Calculated properties

formula; symmetry; system; theory; remark; calculated surface gap [eV]
K₂Co(CO₃)₂·4H₂O; P2₁/c; (100) surface, H termination above O; r2SCAN+U+rVV10; -; 3.77
Ba1 Ca1 Co1 N2; C2/m; (001) surface, Ba termination above N; r²SCAN; The ionisation energy lies outside the usual range, so it may be wrong; 0.00
Bi2 O5 Sr2; P2₁/m; (101) surface, Bi termination above O (out of SrO), 2 O, Bi, Sr (out of SrO), Sr and 2 O; r²SCAN; -; 2.22
Br3 Cs1 Ti1; C2/m; (010) surface, a half layer of Br termination above CsTiBr; r2SCAN+U+rVV10; -; 1.44
DyCo(CN)6; P63/mmc; (11-20) surface, ending in 2 C over 2 N and DyCoC2N2; r²SCAN; 4f levels left out; 0.00
RbLi6(BO3)2F; Pnma; (031) surface, ending in 2 Li over Rb; r²SCAN; -; 3.27
B1 strontium selenide; -; (210) surface, SrSe termination above SrSe; r2SCAN+rVV10; -; 2.59
La2 Nb1 O5; I4/m; (101) surface, O termination above La; r²SCAN; -; 1.10
Ca1 Mg2 Sb2; P3̄m1; (101̄2) surface, a half layer of Ca termination above Mg; r2SCAN+rVV10; -; 1.14
C₄H₁₄MnN₈O₆; P1̄; (121) surface, H termination above H, O, H and CHNO₂; r2SCAN+rVV10; -; 0.49
Na4 O5 U1; I4/m; (100) surface, Na termination above O and Na; r²SCAN; -; 2.09
Ag2 B1 S4 Sb1; Pmn2₁; (010) surface, 2 Ag termination above 2 S; r²SCAN; -; 1.35
lead magnesium tungstate (Pb₂MgWO₆); Fm3̄m; (100) surface, a half layer of Pb₂O₂ termination above MgWO₄; r²SCAN; -; 2.81
CaSn(AsO4)2; C2/m; (001) surface, ending in half a plane of Ca over O; r²SCAN; -; 3.18
Sn2O3; R-3; (0001) surface, ending in Sn over 3 O; r2SCAN+rVV10; -; 2.65
trigonal potassium hexafluorogermanate; -; (0001) surface, K termination above 3 F; r²SCAN; -; 7.27
skutterudite IrP3; Im-3; (310) surface, ending in half a plane of Ir over P; r²SCAN; -; 0.00
B1 Mn1 O4 Sr1; Pnma; (001) surface, B termination above 2 O; r2SCAN+U; -; 2.06
Cs2 Pd1 Sb2; Cmcm; (110) surface, Cs termination above Sb and Cs; r2SCAN+rVV10; -; 0.94
Ca2NiRuO6; C2/m; (31-1) surface, ending in half a plane of O over half a plane of O and O; r²SCAN; -; 0.00
Br1 Ce3 S8 Si2; C2/c; (201̄) surface, S termination above S, S and S; r²SCAN; -; 0.57
SrMnO3; C2221; (110) surface, ending in Sr over O; r2SCAN+U; -; 2.01
Mg1 P2; P4₃2₁2; (001) surface, Mg termination above P; r²SCAN; -; 1.66
Ag1 La1 O8 Se2; P1̄; (011̄) surface, O termination above a half layer of O, LaSe and O; r²SCAN; -; 2.88